Computed values

DD-r2SCAN run on alpha-quartz SiO₂ in P3₂21, substitutional Ga impurity at the Si site, in its lowest form at each charge (remark: the supercell may bias an open shell's anisotropy; not checked against measurements) finished: slope of the formation energy with tensile biaxial strain in the (001) plane (charge +1, Fermi level at the valence band top) = -34 meV/%, slope of the formation energy with tensile strain under uniaxial stress along [100] (charge +1, Fermi level at the valence band top, minimum over orientations) = -27 meV/%, slope of the formation energy with tensile strain under uniaxial stress along [100] (charge +1, Fermi level at the valence band top, maximum over orientations) = 2 meV/%
r2SCAN run on rocksalt MgO, substitutional Cr impurity at the Mg site, in its lowest form at each charge (remark: the supercell may bias an open shell's anisotropy; not checked against measurements) finished: slope of the formation energy with tensile biaxial strain in the (001) plane (charge 0, minimum over orientations) = -82 meV/%, slope of the formation energy with tensile biaxial strain in the (001) plane (charge 0, maximum over orientations) = 36 meV/%, slope of the formation energy with tensile strain under uniaxial stress along [110] (charge 0, minimum over orientations) = -39 meV/%, slope of the formation energy with tensile strain under uniaxial stress along [110] (charge 0, maximum over orientations) = 17 meV/%
r2SCAN run on monoclinic HfO2 in P21/c, W on Hf's site next to a vacancy of O, in its lowest form at each charge (remark: the supercell may bias an open shell's anisotropy; not checked against measurements) finished: slope of the formation energy with tensile biaxial strain in the (001) plane (charge 0) = 64 meV/%, slope of the formation energy with tensile strain under uniaxial stress along [100] (charge 0) = 17 meV/%